cubic HfRu2Ge (space group Fm-3m) by DFT (r2SCAN) -> compression modulus 233 GPa
hexagonal Al2Pt3Sr (space group P6/mmm) by DFT (r2SCAN) -> compression modulus 140 GPa
tetragonal AlInSb2 (space group I-42d) by r2SCAN+rVV10 -> compression modulus 52 GPa
Cu4Zr3Te6 (space group C2/m) by r2SCAN+rVV10 -> compression modulus 38 GPa
MgCd2O3 (space group Immm) by DFT (r2SCAN) -> compression modulus 150 GPa
LiAlSi2N4 (space group Pc) by r2SCAN+rVV10 -> compression modulus 193 GPa
VNiPt (space group Ama2) by DFT (r2SCAN) -> compression modulus 237 GPa
rhombohedral bismuth orthoborate (BiBO3) (space group R-3c) by DFT (r2SCAN) -> compression modulus 132 GPa
cubic Zn8TeSe7 (space group F-43m) by DFT (r2SCAN) -> compression modulus 63 GPa
monoclinic Ir2La5O12 (space group C2/m) by DFT (r2SCAN) -> compression modulus 141 GPa
hexagonal Mo3W3In2S6 (space group P-6) by r2SCAN+rVV10 -> compression modulus 47 GPa
monoclinic Nb5Sr4O15 (space group C2/m) by DFT (r2SCAN) -> compression modulus 196 GPa
orthorhombic Ba5B3O9Br (space group C222_1) by r2SCAN+rVV10 -> compression modulus 69 GPa
Nb11Pd (space group P4/mmm) by DFT (r2SCAN) -> compression modulus 180 GPa
FrLiAl4Sb2Te4 (space group P1) by r2SCAN+D4 -> compression modulus 36 GPa
tetragonal Re2BaP2 (space group I4/mmm) by DFT (r2SCAN) -> compression modulus 103 GPa